Calculated properties

| Compound | System | Theory | Remark | Result |
|---|---|---|---|---|
| GaF3(01-12), fivefold site | reaction Ga* + F* + H2(g) → GaH* + HF(g) at a top Ga atom (originally bonded to 5 F), 2.01 nm² supercell | rev-vdW-DF2//r2SCAN+rVV10 | not checked against measurements; a state may be metastable | ΔE_uptake of the ligand 1.10 eV |
| clean Mo(100) | recoil ejection of Mo from the surface, impulse to the outermost Mo atom at 25° from the outward normal along a random open azimuth, 9 Mo–Mo bonds to the surface, 0.79 nm² surface cell at 0 K | RPBE on r2SCAN geometries | the same calculation in r2SCAN missed its lab check on differences between elements' cohesive energies | energy to remove a neutral Mo atom to infinity without relaxation 6.24 eV |